Compound & Space group & Theory & Width of the photon-energy interval showing hyperbolic behaviour [eV] & Metric chroma (C*) & Lightness index L* & Colour coordinate a* & CIE 1976 colour parameter b* & Minimum principal-axis plasma energy ħω_p,min [eV] \\
\hline
YTe$_2$ & P4/nmm & r2SCAN & 1.21 & 15 & 59 & 6 & -14 & 0.24 \\
SrNiGe & Pnma & r2SCAN & 0.00 & 8 & 72 & 1 & 8 & 1.59 \\
Na$_5$Hg$_3$ & P6$_3$/mcm & r2SCAN & 0.00 & 2 & 91 & 0.00 & -2 & 3.78 \\
ordered SrMg$_{0.75}$Hg$_{0.25}$ & Im-3m & r2SCAN & 0.00 & 5 & 83 & -5 & 1 & 4.25 \\